compound & symmetry & functional & average volume per atom [A^3/atom] \\
\hline
Al1 F6 In2 & C2/m & r2SCAN+D4 & 13.7 \\
Al1 Au1 & Pnma & DFT (PBEsol) & 16.9 \\
Co3 Ni2 Pd1 & P4/mmm & EAM (force field) & 11.8 \\
Ge3 Mo1 Nb1 Si1 & Amm2 & DFT-LDA & 14.7 \\
Cd2 Ge1 Hg2 Se8 Si1 & C2 & DFT (PBEsol) & 25.7 \\
Br2 Cl6 Cs1 Ge2 Rb3 & Amm2 & HSE06 hybrid DFT & 34.2 \\
Ag7 Au1 Bi2 In4 Sb2 & Cm & PET-OMAD-S (machine-learned potential) & 21.5 \\
Ga3 In2 P3 S3 & Pmm2 & r2SCAN meta-GGA & 23.2 \\
Cd1 P2 Rb4 & R-3m & SCAN+rVV10 & 39.5 \\
Au4 Ga1 Sc2 Zn1 & R-3m & DFT (PBEsol) & 17.1 \\
Co1 In4 Pd1 & P4/mmm & MS-B86bl & 20.6 \\
B4 Ti3 & Immm & r2SCAN meta-GGA & 9.7 \\
Ag4 Cd1 Ga3 Sr2 & P-4m2 & r2SCAN meta-GGA & 22.6 \\
Bi2 S9 Si3 & P6$_3$/m & DFT (PBEsol) & 25.7 \\
Be2 Se1 Te1 & I-42d & r2SCAN meta-GGA & 19.8 \\
Nb2 S1 Si1 Te1 & P3m1 & r2SCAN+D3(BJ) & 20.7 \\